Calculated properties

Q: What does HSE12 give for B2 CoHf?
A: The density of states within about 0.4 eV of the Fermi level is 0.240 states/eV per atom, the spin polarisation near the Fermi level is 71.64 % and the largest spin moment on one atom is 1.772 μB.

Task: estimate the HISS result for Ti3V2WRh3Ga3 (Imm2).
Answer: density of states within about 0.4 eV of the Fermi level 0.141 states/eV per atom, spin polarisation near the Fermi level -82.61 %, largest spin moment on one atom 2.683 μB and energy of mixing from TiVRhGa and TiWRhGa in the F-43m structure -43.36 meV/atom

Measurements on FePt (chemically ordered) find an ordered moment of 2.8 μB (for Fe, neutron diffraction).
Task: estimate the BEEF-vdW result for FePt (Fddd).
Answer: density of states within about 0.4 eV of the Fermi level 0.908 states/eV per atom, spin polarisation near the Fermi level -60.31 % and largest spin moment on one atom 2.969 μB

Task: estimate the DFT-r2SCAN result for Ti2CuZn (Cmmm).
Answer: density of states within about 0.4 eV of the Fermi level 0.726 states/eV per atom, spin polarisation near the Fermi level -3.84 %, highest zone-centre vibration of the computed cell 259.3 cm⁻¹ and largest spin moment on one atom 0.674 μB

Task: estimate the DFT (LDA) result for ordered ReS1.25Se0.75 (P3m1).
Answer: density of states within about 0.4 eV of the Fermi level 0.951 states/eV per atom

Q: What does DFT-HSE06 give for Eu2Ag6AlGa3 (P-6m2)?
A: The density of states within about 0.4 eV of the Fermi level is 0.378 states/eV per atom, the spin polarisation near the Fermi level is 5.88 % and the largest spin moment on one atom is 7.044 μB.

Q: What does DFT (LDA) give for Y2ZnGa (Immm)?
A: The density of states within about 0.4 eV of the Fermi level is 0.662 states/eV per atom.

Task: estimate the TASK result for Al4N2PAs (Pmm2).
Answer: density of states within about 0.4 eV of the Fermi level 0.070 states/eV per atom

Task: estimate the DFT-HSE06 result for HfPd2Al (P63/mmc).
Answer: density of states within about 0.4 eV of the Fermi level 0.386 states/eV per atom

Task: estimate the DFT-PBEsol result for YTi3B8 (P6/mmm).
Answer: density of states within about 0.4 eV of the Fermi level 0.183 states/eV per atom, shear modulus (Hill average) 232.0 GPa, Young's modulus (Hill average) 523.2 GPa, elastic constant C11 589.4 GPa, elastic constant C12 53.14 GPa and elastic constant C13 106.5 GPa

Task: estimate the DFT (LDA) result for VZr2Se5S (Cm).
Answer: density of states within about 0.4 eV of the Fermi level 0.496 states/eV per atom, spin polarisation near the Fermi level 61.31 % and largest spin moment on one atom 1.091 μB

Q: What does optB86b-vdW give for Ca2O2Cl3 (C2/m)?
A: The density of states within about 0.4 eV of the Fermi level is 0.424 states/eV per atom.

Task: estimate the TM result for LuScIn4S8 (C2/m).
Answer: density of states within about 0.4 eV of the Fermi level 0.381 states/eV per atom

Task: estimate the optB88-vdW result for TaWMo2Si8 (Pmmm).
Answer: density of states within about 0.4 eV of the Fermi level 0.227 states/eV per atom

Q: What does DFT-r2SCAN give for Lu3ScZn2In2 (I4mm)?
A: The density of states within about 0.4 eV of the Fermi level is 0.561 states/eV per atom, the highest zone-centre vibration of the computed cell is 203.8 cm⁻¹ and the energy of mixing from Sc2ZnIn and Lu2ZnIn in the P4/mmm structure is 3.427 meV/atom.

Task: estimate the DFT-r2SCAN result for Ba2Mn4PbGe3 (Amm2) (remark: doubtful: it relaxed to a cell whose proportions differ from the given one's by over 8%).
Answer: density of states within about 0.4 eV of the Fermi level 0.321 states/eV per atom, spin polarisation near the Fermi level 30.83 %, highest zone-centre vibration of the computed cell 223.3 cm⁻¹ and largest spin moment on one atom 4.108 μB

Q: What does DFT-PBEsol give for HfTa3Pt8 (Immm)?
A: The density of states within about 0.4 eV of the Fermi level is 0.344 states/eV per atom, the shear modulus (Hill average) is 83.01 GPa, the Young's modulus (Hill average) is 225.0 GPa, the highest zone-centre vibration of the computed cell is 178.9 cm⁻¹, the Poisson's ratio (Hill average) is 0.355 and the longitudinal speed of sound in a polycrystal is 4.350 km/s.

Task: estimate the HSE06+D3(BJ) result for TiSn3S6Te2 (P3m1) (-3% axial strain in the [11-20] direction).
Answer: density of states within about 0.4 eV of the Fermi level 0.170 states/eV per atom, energy relative to the unstrained cell 7.263 meV/atom and uniaxial stress, positive in tension -3.581 GPa

Task: estimate the optB88-vdW result for B19 TiNi.
Answer: density of states within about 0.4 eV of the Fermi level 1.155 states/eV per atom

Q: What does DFT-r2SCAN give for Ba9TeSe2 (C2/m)?
A: The density of states within about 0.4 eV of the Fermi level is 1.216 states/eV per atom, the shear modulus (Hill average) is 4.51 GPa, the Young's modulus (Hill average) is 12.16 GPa, the highest zone-centre vibration of the computed cell is 115.5 cm⁻¹, the energy of mixing from Ba3Se and Ba3Te in the R-3m structure is 3.602 meV/atom and the Poisson's ratio (Hill average) is 0.348.

Q: What does DFT (LDA) give for VAu (P4/mmm)?
A: The density of states within about 0.4 eV of the Fermi level is 1.240 states/eV per atom.

Q: What does r2SCAN+SOC give for MoWV8 (P-1)?
A: The density of states within about 0.4 eV of the Fermi level is 1.308 states/eV per atom.

Task: estimate the r2SCAN+SOC result for InAlB2Sb2P2 (Pmm2).
Answer: density of states within about 0.4 eV of the Fermi level 0.314 states/eV per atom

Task: estimate the DFT-PBEsol result for TaNb2Si2 (P4/mbm).
Answer: density of states within about 0.4 eV of the Fermi level 0.551 states/eV per atom, shear modulus (Hill average) 125.2 GPa, Young's modulus (Hill average) 313.8 GPa, elastic constant C11 380.0 GPa, elastic constant C12 145.7 GPa and elastic constant C13 137.8 GPa

Q: What does MGGAC give for SnGeMnTe4 (Cm)?
A: The density of states within about 0.4 eV of the Fermi level is 0.316 states/eV per atom, the spin polarisation near the Fermi level is 11.07 % and the largest spin moment on one atom is 4.227 μB.

Q: What does DFT-r2SCAN give for Fe6IrRh2Au3 (C2/m)?
A: The density of states within about 0.4 eV of the Fermi level is 0.569 states/eV per atom, the spin polarisation near the Fermi level is -53.27 %, the highest zone-centre vibration of the computed cell is 247.4 cm⁻¹, the largest spin moment on one atom is 3.298 μB and the energy of mixing from Fe2RhAu and Fe2IrAu in the P4/mmm structure is -7.785 meV/atom.

Q: What does DFT-HSE06 give for Nb6C2N (P312)?
A: The density of states within about 0.4 eV of the Fermi level is 0.291 states/eV per atom, the shear modulus (Hill average) is 135.7 GPa, the Young's modulus (Hill average) is 349.3 GPa, the highest zone-centre vibration of the computed cell is 668.9 cm⁻¹, the energy of mixing from Nb2N and Nb2C in the P-31m structure is -14.84 meV/atom and the Poisson's ratio (Hill average) is 0.287.

Task: estimate the rev-vdW-DF2 result for RhCuAl4 (P4/mcc).
Answer: density of states within about 0.4 eV of the Fermi level 0.405 states/eV per atom

Task: estimate the rVV10 result for NbReMo2Se8 (Pmm2) (biaxial ε_∥ = -1.5%, (010) plane).
Answer: density of states within about 0.4 eV of the Fermi level 0.479 states/eV per atom, energy relative to the unstrained cell 5.137 meV/atom and mean in-plane stress, positive in tension -2.511 GPa

Q: What does HISS give for CoAlRuCu (I4/mmm)?
A: The density of states within about 0.4 eV of the Fermi level is 0.315 states/eV per atom, the spin polarisation near the Fermi level is 6.49 %, the highest zone-centre vibration of the computed cell is 337.5 cm⁻¹ and the largest spin moment on one atom is 1.898 μB.

Task: estimate the WC result for Ta3AlC2 (P63/mmc).
Answer: density of states within about 0.4 eV of the Fermi level 0.195 states/eV per atom

Q: What does DFT-HSE06 give for SiTe2 (Fd-3m) (remark: doubtful)?
A: The density of states within about 0.4 eV of the Fermi level is 0.408 states/eV per atom.